First-principles data

rhombohedral As<sub>3</sub>P(10-11) surface in R-3m, film 21.7 angstroms in thickness / HSEsol / workfunction: 4.33 eV
ZrSnS2Se2 in P2/m, sheet, 1 layer / PBE+D3(BJ) / workfunction: 5.91 eV